First-principles data

| Crystal | Case | Method | Remark | log10 of the ratio of the uptake rate on Mo(110) to that on Si3N4 at 150 °C | log10 of the ratio of the uptake rate on Mo(110) to that on Si3N4 at 250 °C | log10 of the ratio of the uptake rate on Mo(110) to that on Si3N4 at 350 °C |
|---|---|---|---|---|---|---|
| bare Mo(110) versus amorphous Si3N4 with 4.3 NH2 and 4.3 NH per nm² | initial uptake of tricarbonyl(cycloheptatriene)molybdenum after the inhibitor acetylacetone (enol) (100 Pa; a full layer wherever it stays), precursor at 10 Pa | transition-state theory on rev-vdW-DF2//r²SCAN+rVV10 (no better than guessing on published processes) | this method missed its lab check on sticking probabilities; first steps on ideal surfaces, not a film's selectivity; one patch of a glass that a learned potential made; the slab has a lower form; this approach missed its lab check on selectivity; uptake on Mo(110) may be too high | -12.3 | -10.4 | -9.2 |